DFT results

Calculations on Ba2LaCu2TaO8 (P4/mmm) with r2SCAN yield a bulk modulus of 140 GPa.
With r2SCAN+rVV10, we obtain for AgGeAsSe (R3m) a density of 5.70 g/cm³, an energy above competing phases of 93 meV/atom, a cohesive energy of 3.31 eV/atom and a states at Fermi level of 0.11 per eV per atom.
With r2SCAN, we obtain for HfZrCuSi4 (Cmcm) a magnetic moment of 0.00 μB/atom.
With r2SCAN, we obtain for Ba2Zr3RuF20 (P1) a formation energy of -3.69 eV/atom.
Calculations on Dy2CuAl3 (R-3m) with r2SCAN yield a mean energy of a set of vacancies of 1.72 eV.
With r2SCAN, we obtain for SrHo8Cu8Pb7 (Fmm2) (remark: 4f moments left out; the magnetic order is undecided) a largest atomic moment of 0.05 μB, a magnetisation of 0.02 T, a size of the spin polarisation at Fermi level of 3 % and a lead of parallel spins over the best other order of 1 meV per magnetic atom.
Calculations on MnIr7N16 (P1) with r2SCAN yield a largest atomic moment of 2.73 μB, a magnetisation of 0.00 T and a lead of parallel spins over the best other order of -35 meV per magnetic atom.
With r2SCAN+rVV10, we obtain for CdZn4Se4S (I-4) a density of 5.26 g/cm³, an energy above competing phases of 12 meV/atom and a cohesive energy of 3.02 eV/atom.
With r2SCAN+rVV10, we obtain for Mg3VIn8Sn4As16 (Cm) a largest atomic moment of 2.21 μB, a magnetisation of 0.00 T, a size of the spin polarisation at Fermi level of 0.00 % and a lead of parallel spins over the best other order of -6 meV per magnetic atom.
With r2SCAN, we obtain for BaMg3O4 (Pm-3m) a formation energy of -2.21 eV/atom.
With HSE06, we obtain for NdBN (Cmcm) (remark: 4f levels left out) a computed band gap of 0.00 eV.
Calculations on Zr30Nb6C35Cl (Cm) (NM calculation) with r2SCAN yield a volume of 12.9 Å³/atom.
Calculations on Cs2Mo3O10 (C2/c) with r2SCAN yield a density of 4.05 g/cm³, an energy above competing phases of -8 meV/atom and a cohesive energy of 5.33 eV/atom.
Calculations on zinc-blende AlP (F-43m) with derived from HSE06, and from the study of doping limits (r2SCAN+rVV10, against HSE06's band edges) yield a span between the two doping limits of 3.38 eV.
Calculations on HoRhO3 perovskite with an optimally tuned hybrid (remark: 4f levels left out) yield a computed band gap of 2.10 eV.
With r2SCAN+rVV10, we obtain for KBiF6 (P42/mcm) a density of 4.45 g/cm³, an energy above competing phases of 18 meV/atom and a cohesive energy of 3.48 eV/atom.
Calculations on the (100) surface of Mg2NbN3 (Cmcm) with r2SCAN+rVV10 yield a surface energy of 1.33 J/m2.
Calculations on hexagonal GdCl3 with r2SCAN+U ΔSCF, scaled to measurement yield an estimated energy of Ce³⁺'s lowest 4f-5d absorption of 4.08 eV.
Calculations on the carbon interstitial in Ba5Co4MnO14 (P2_1) with r2SCAN+U yield a binding energy of one added C atom of 1.36 eV, a volume that one added C atom takes up of 27.6 Å³ and a change of the cell's net moment with one C atom added of -6 μB.
Calculations on ZnMnF6 (Fm-3m) with HSE06 yield a computed band gap of 4.78 eV.
Calculations on YIrGa (Pnma) with r2SCAN yield a bulk modulus of 133 GPa.
With r2SCAN+rVV10, we obtain for In2GeSe (I-42d) an elongation of the equilibrium shape of 1.11, a flatness of the equilibrium shape of 1, a share of the equilibrium shape on its main form of face of 42 %, a mean surface energy of the equilibrium shape of 0.64 J/m², a formation energy of a 5 nm particle of -0.165 eV per atom and a sphericity of the equilibrium shape of 0.95.
With PBEsol, we obtain for the (010) surface of ScC (Pnma) a surface energy of 2.14 J/m2.
With r2SCAN, we obtain for Ca2Pt7HgP3 (I-4m2) a shear modulus of 47 GPa and a Young's modulus of 128 GPa.